{"compound": "tetragonal MnFe₂Al", "space_group": "I4/mmm", "system": "substitutional Si on the Al site (Si(Al)), 1 in every 8 substituted", "method": "PBEsol+DMFT", "largest paramagnetic-state d-shell local moment at long times [Bohr magnetons]": 2.409, "largest instantaneous d-shell magnetic moment [Bohr magnetons]": 2.845}
{"compound": "D022 NbAl₃", "system": "substitutional Cd on the Al site (Cd(Al)) (site 2 of 2), 1 in every 27 substituted", "method": "PET-OMat-S (machine-learned potential)", "ΔE_sub [eV]": 1.1}
{"compound": "tetragonal Rb₂PdBr₄Cl₂", "space_group": "I4/mmm", "system": "neutral Cl vacancy (V(Cl)), periodic cell with 36 atoms", "method": "DFT (PBEsol)", "total spin magnetic moment of the cell [Bohr magnetons]": 1, "largest on-site spin moment [Bohr magnetons]": 0.414}
{"compound": "tetragonal La₅Se₄S(100) slab", "space_group": "I4/mmm", "system": "6.3 Å thick layer", "method": "DFT (PBEsol)", "surface formation energy [J/m²]": 1.0}
{"compound": "tetragonal Zr₂InAl", "space_group": "P4/mmm", "system": "neutral antisite Al on the In sublattice (Al(In)), periodic cell with 32 atoms", "method": "HSE06 hybrid DFT", "remark": "doubtful: the average over energy may be far from the value at the Fermi level itself, and can even change the other way", "density of states N(E) averaged over approximately E_F ± 0.4 eV [states/eV per atom]": 0.522}
{"compound": "hexagonal Zr₁₀Ga₃Bi₃", "space_group": "P-62m", "system": "neutral Zr vacancy (V(Zr)) (next to 2 Bi, 3 Ga and 10 Zr), periodic cell with 32 atoms", "method": "GAM", "density of states N(E) averaged over approximately E_F ± 0.4 eV [states/eV per atom]": 0.682}
{"compound": "monoclinic AgAlSTe", "space_group": "Cc", "method": "WC", "mean atomic volume [Å³ per atom]": 25}
{"compound": "tetragonal Hf₂TiNi(110) slab", "space_group": "P4/mmm", "system": "4.4 Å thick layer", "method": "r²SCAN+rVV10", "density of states N(E) averaged over approximately E_F ± 0.2 eV [states/eV per atom]": 0.940}
{"compound": "monoclinic MgBeHg₄S₆", "space_group": "Cm", "method": "optPBE-vdW", "mean atomic volume [Å³ per atom]": 24}
{"compound": "BaZnO2", "space_group": "Pna21", "system": "(110) surface, 9.6 Å film", "method": "DFT (PBEsol)", "IP [eV]": 2.8}
{"compound": "rhombohedral ScInSe₂(11-20) slab", "space_group": "R3m", "system": "9.6 Å thick layer", "method": "HISS+SOC", "calculated band-gap energy [eV]": 1.5}
{"compound": "monoclinic BaSe₂O₅", "space_group": "C2/c", "system": "2D sheet, 1-layer-thick film", "method": "HSE06+D3", "calculated lowest direct band-gap energy E_dir [eV]": 4.809}